Simulation summary

Within r2SCAN+rVV10, GaN(10-10), with one OH on each top Ga and one H on each top N, after adsorbing 4.1 HCl per nm² (0.99 nm² cell) (remark: a rebuilt layer, which a real surface needn't reach; from a provisional projection) is found to have an initial-state average ICOHP of the back bonds to N left unbroken, for surface Ga that gains 1 added Cl neighbors of -5.52 eV and a mean ICOHP of remaining gallium–nitrogen back bonds after the modification at surface Ga attached to 1 added Cl of -5.58 eV.